When MnFe$_{3}$ [P4/mmm] ((110) in-plane biaxial strain of -1%) is calculated with rSCAN, the density of states within about 0.2 eV of the Fermi level is 1.131 states/eV per atom, the mean Fermi velocity is 3.006 10⁵ m/s, the spin polarisation near the Fermi level is -24.14 % and the largest spin moment on one atom is 2.920 μB.
We ran rVV10 on InSnPBr [R3m] and found that its density of states within about 0.2 eV of the Fermi level is 0.459 states/eV per atom and its mean Fermi velocity is 4.928 10⁵ m/s.
When MnAgAl2 [P4/mmm] (on the lattice of MnNiAl2) is calculated with PW91, the density of states within about 0.2 eV of the Fermi level is 0.490 states/eV per atom, the mean Fermi velocity is 3.814 10⁵ m/s, the spin polarisation near the Fermi level is -54.98 % and the largest spin moment on one atom is 1.257 μB.
We ran PBE on AgIn [P-6m2] (+2% biaxial strain in the (11-20) plane) and found that its density of states within about 0.2 eV of the Fermi level is 0.300 states/eV per atom, its mean Fermi velocity is 11.62 10⁵ m/s and its mean in-plane stress, positive in tension is 0.690 GPa.
We ran PBEsol on hcp niobium [P6$_{3}$/mmc] and found that its density of states within about 0.2 eV of the Fermi level is 1.355 states/eV per atom.
When dyscrasite (Ag$_{3}$Sb) [Pmm2] (+2% axial strain in the [001] direction) is calculated with r²SCAN+rVV10, the density of states within about 0.2 eV of the Fermi level is 0.271 states/eV per atom, the mean Fermi velocity is 9.508 10⁵ m/s and the uniaxial stress, positive in tension is 0.897 GPa.
When NiCuAl$_{2}$ [P4/mmm] ((001) in-plane biaxial strain of +3%) is calculated with MS2, the density of states within about 0.2 eV of the Fermi level is 0.261 states/eV per atom and the mean Fermi velocity is 8.851 10⁵ m/s.
When MoNbCo$_{6}$ [P$\bar{6}$m2] is calculated with PBEsol, the density of states within about 0.2 eV of the Fermi level is 0.976 states/eV per atom.
When TaNb$_{2}$N$_{3}$ [P$\bar{6}$m2] ((0001) in-plane biaxial strain of +3%) is calculated with PBEsol, the density of states within about 0.2 eV of the Fermi level is 0.126 states/eV per atom, the energy relative to the unstrained cell is 43.90 meV/atom and the mean in-plane stress, positive in tension is 21.05 GPa.
We ran PBEsol on TaVCSi [R3m] (+2.25% biaxial strain in the (0001) plane) and found that its density of states within about 0.2 eV of the Fermi level is 0.843 states/eV per atom and its mean Fermi velocity is 3.604 10⁵ m/s.
When PbIn [R$\bar{3}$m] (at the lattice parameters of HgIn) is calculated with LDA, the density of states within about 0.2 eV of the Fermi level is 0.431 states/eV per atom and the mean Fermi velocity is 13.63 10⁵ m/s.
When CdNiSeTe [R3m] is calculated with PBEsol, the density of states within about 0.2 eV of the Fermi level is 0.996 states/eV per atom and the mean Fermi velocity is 3.760 10⁵ m/s.